rev-vdW-DF2 predicts that the reaction Mo(CH2CHCH2)Cp(CO)2* → Mo(CH2CHCH2)Cp(CO)* + CO* on Mo(110) precovered with 1.7 CH2CHCH2 per nm² (slab cell with a surface area of 1.75 nm²) has a molybdenum-carbon distance in the activated complex (bond being broken) of 2.76 Å, a magnitude of the imaginary vibrational wavenumber at the saddle point, slab kept rigid of 53 1/cm, a net adsorbate charge at the transition state from Bader analysis of -2.86 e and a ΔZPE‡ (forward) of -0.01 eV.